{"formula": "OCH3-functionalized α-cristobalite SiO2(101) (4.9 groups/nm²)", "case": "O atom (in OH; bonded to H, and to C of the surface; accepting an H bond from O, donating an H bond to O) of reacted H2O (split into CH4O (with CH3 from the slab, with no bond to the surface) and H (on O)), at a coverage of 0.61/nm²", "xc": "r²SCAN+rVV10", "remark": "other products may be lower", "d_O-H [angstrom]": 0.97, "interatomic distance of the O-C bond (adsorbate to substrate) [angstrom]": 1.43, "H···A contact length of the accepted hydrogen bond (D = O) [angstrom]": 1.72, "donated H-bond length (H···O) [angstrom]": 1.96, "z coordinate relative to the highest non-hydrogen atom of the slab without adsorbate [angstrom]": 0.2}
{"formula": "(0001)-oriented hexagonal La2O3 with a hydroxylated surface carrying 10.0 OH sites per nm²", "case": "surface O atom (bonded to H and 3 La; 0.2 Å below the adsorbate-free surface's top heavy atom) beside reacted SiHCl3 (split into Cl2HSi (on O) and Cl (on La)), at a coverage of 0.83/nm²", "xc": "r²SCAN+rVV10", "remark": "one of several forms of this termination; the surface is metastable, as it has a lower form; other products may be lower", "d_O-H [angstrom]": 0.96, "minimum O–La bond length [angstrom]": 2.44, "maximum O–La bond length [angstrom]": 2.96}